Simulation summary

[r2SCAN meta-GGA] L12 Ni3Ga: crystallographic density Dx = 9.21 g/cm3, formation energy ΔEcp relative to the most competing phases = -23 meV atom⁻¹, atomisation energy per atom = 4.48 eV/atom, density of states at the Fermi level = 0.52 per eV per atom
[r2SCAN meta-GGA] O12 V3 W2 (Pbcn): crystallographic density Dx = 4.39 g/cm3, formation energy ΔEcp relative to the most competing phases = 66 meV atom⁻¹, atomisation energy per atom = 6.19 eV/atom
[r2SCAN meta-GGA] Rh1 Zr2 (I4/mcm): crystallographic density Dx = 7.94 g/cm3, atomisation energy per atom = 6.19 eV/atom, density of states at the Fermi level = 1.345 per eV per atom
[r2SCAN meta-GGA] La1 Mg1 Ru1 (Cmce): crystallographic density Dx = 6.07 g/cm3, formation energy ΔEcp relative to the most competing phases = -5 meV atom⁻¹, atomisation energy per atom = 4.22 eV/atom, density of states at the Fermi level = 0.67 per eV per atom